First-principles data

Ti3GaCN [P-3m1] by r²SCAN => modulus of rigidity (G) 134 GPa, Young modulus 323 GPa, Poisson's coefficient ν 0.20, crystallographic density Dx 5.46 g/cm^3, bulk modulus −V(∂P/∂V) 182 GPa, universal anisotropy index A^U 0.04
MnZn3Te4 [No. 215] by r²SCAN+rVV10 => modulus of rigidity (G) 20.5 GPa, Young modulus 54.0 GPa, Poisson's coefficient ν 0.32, crystallographic density Dx 5.47 g/cm^3, bulk modulus −V(∂P/∂V) 49.2 GPa, universal anisotropy index A^U 0.67
CaTiP2O8 [No. 164] by r²SCAN => modulus of rigidity (G) 52.8 GPa, Young modulus 134 GPa, Poisson's coefficient ν 0.27, crystallographic density Dx 3.14 g/cm^3, bulk modulus −V(∂P/∂V) 89.1 GPa, universal anisotropy index A^U 1.0
Ir2HoSi2 [No. 139] by r²SCAN => modulus of rigidity (G) 115 GPa, Young modulus 288 GPa, Poisson's coefficient ν 0.25, crystallographic density Dx 12.4 g/cm^3, bulk modulus −V(∂P/∂V) 193 GPa, universal anisotropy index A^U 0.16
Y6P3Se2S [No. 12] by r²SCAN => modulus of rigidity (G) 58.4 GPa, Young modulus 143 GPa, Poisson's coefficient ν 0.23, crystallographic density Dx 4.91 g/cm^3, bulk modulus −V(∂P/∂V) 87.4 GPa, universal anisotropy index A^U 0.64
Zr2Ni3IrSi4 [P-4m2] by r²SCAN => modulus of rigidity (G) 81.3 GPa, Young modulus 214 GPa, Poisson's coefficient ν 0.32, crystallographic density Dx 7.88 g/cm^3, bulk modulus −V(∂P/∂V) 192 GPa, universal anisotropy index A^U 0.55
InIr4Se8 [F-43m] by r²SCAN => modulus of rigidity (G) 22.2 GPa, Young modulus 60.5 GPa, Poisson's coefficient ν 0.36, crystallographic density Dx 8.38 g/cm^3, bulk modulus −V(∂P/∂V) 72.9 GPa, universal anisotropy index A^U 0.44
Ba4PtCuZn2 [P-6m2] by r²SCAN+rVV10 => modulus of rigidity (G) 4.7 GPa, Young modulus 12.8 GPa, Poisson's coefficient ν 0.35, crystallographic density Dx 5.33 g/cm^3, bulk modulus −V(∂P/∂V) 12.3 GPa, universal anisotropy index A^U 1.7